Calculated properties

With DD-PBE0, we obtain for Cl interstitial in amorphous In-Ga-Zn-O (In:Ga:Zn = 4:1:1) (at a site where it rests at charge -1 as a chloride ion, with Cl bonded to In at 2.60 Å, In at 2.77 Å, In at 2.85 Å, In at 2.87 Å, Fermi level at the conduction band minimum, against ½Cl2) (remark: a learned potential made the glass; not checked against measurements; one site in one model) a charged-state formation energy (q = -1) of -0.58 eV.

With rev-vdW-DF2, we obtain for CH2CH2I adsorbed on O-precovered Mo(110) with 10.7 O atoms per nm² (periodic surface cell of 1.12 square nanometres) (remark: the layer rearranges into a higher form than its reference, and a lower one may exist; the layer has a lower arrangement that the search missed) a d_min(C–Mo), adsorbate C to surface Mo of 2.27 angstrom, a d_min(I–Mo), adsorbate I to surface Mo of 2.85 angstrom, a maximum C-H bond length within the adsorbate of 1.12 angstrom, a r(C–C) within the adsorbate of 1.51 angstrom and a d_C–I of the adsorbed species of 2.21 angstrom.

Calculations on the reaction La(dmae)* + 2 Cl* → La vacancy + LaCl2(dmae)(g) (dmae = 2-dimethylaminoethoxide) at a top La atom (originally bonded to 8 Cl) on LaCl3(10-10) (1.96 nm² cell) with HSE06-D3(BJ)//r²SCAN+rVV10 (remark: not checked against measurements) yield a ΔE_des of the etch product of 5.02 eV.

Calculations on gaseous SeH(NH2) (name: amidohydridoselenium) with binary-encounter-Bethe (BEB) theory on Hartree-Fock orbitals with an ωB97M-V threshold (remark: this method missed its lab check) yield a total electron ionization (EI) cross-section maximum of 7.10 Å².